Computed values

Formula & Space group & Method & Result \\
\hline
In4 Li2 S1 Se4 & P-3m1 & r2SCAN & theoretical Kane energy of the transition across the least direct gap 0.04 eV \\
C2 Li4 Lu1 O4 Sc3 & R3m & r2SCAN & theoretical least direct gap 0.69 eV \\